First-principles data

[r2SCAN] LaIrPdGe2 [I-4m2]: formation energy = -0.8 eV per atom